First-principles data

4H-SiC (P63mc) with As on 6.25% of the Si sites (3.0×10²¹ cm⁻³), periodic array of neutral dopants, site beside 4 C (quasi-cubic), at the undoped r2SCAN lattice, site symmetry 3m, no spin-orbit coupling | LAK on r2SCAN geometries (remark: not checked against measurements) | computed band gap of the undoped host 3.008 eV
Si-substituted InGaZnO₄ (R3m, 11.1% of the Ga sublattice, 1.4×10²¹ cm⁻³), Ga/Zn layer-ordered crystal, periodic neutral dopants, pristine r2SCAN cell, no SOC | TASK on r2SCAN geometries (remark: not checked against measurements) | computed band gap of the undoped host 2.672 eV
Ge-doped 3C-SiC (F-43m) with 3.7% of the Si sites substituted (1.8×10²¹ cm⁻³), neutral dopants in a periodic supercell, undoped r2SCAN lattice parameters, without SOC | r²SCAN (remark: not checked against measurements) | computed band gap of the undoped host 1.720 eV | computed gap between the doped cell's filled and empty bands (at the sampled k-points) 1.727 eV
P-substituted 2H-WS₂ (P63/mmc, 1.56% of S replaced, N_P = 5.7×10²⁰ cm⁻³), layered bulk, neutral dopants in a periodic supercell, undoped r2SCAN+rVV10 lattice parameters, without SOC | LAK on r2SCAN+rVV10 geometries (remark: not checked against measurements) | computed band gap of the undoped host 1.193 eV
P63mc 4H-SiC with 6.25% Te occupancy of the Si sublattice (3.0×10²¹ cm⁻³), neutral impurity under periodic boundary conditions, cubic-like (k) site surrounded by 4 C, site-symmetry group m (C_s), cell held at the undoped r2SCAN lattice, without spin-orbit coupling | HSE06 on r2SCAN geometries (remark: not checked against measurements) | computed band gap of the undoped host 3.137 eV
In₂O₃ (space group Ia-3) with 6.25% of the In atoms replaced by La (1.9×10²¹ cm⁻³), uncharged dopants in a regular array, each next to 6 oxygen atoms, r2SCAN lattice as before doping, point symmetry 2 at the dopant, SOC ignored | HSE06 on r2SCAN geometries (remark: not checked against measurements) | computed band gap of the undoped host 2.587 eV
ZnO (P63mc) with Hf on 1.39% of the Zn sites (5.9×10²⁰ cm⁻³), periodic array of neutral dopants, at the undoped r2SCAN lattice, no spin-orbit coupling | TASK on r2SCAN geometries (remark: not checked against measurements) | computed band gap of the undoped host 2.066 eV
SiGe (F-43m) with N on 6.25% of the Ge sites (1.5×10²¹ cm⁻³), ordered alloy, periodic array of neutral dopants, at the undoped r2SCAN lattice, site symmetry 3m, no spin-orbit coupling | HSE06 on r2SCAN geometries (remark: not checked against measurements) | computed band gap of the undoped host 1.091 eV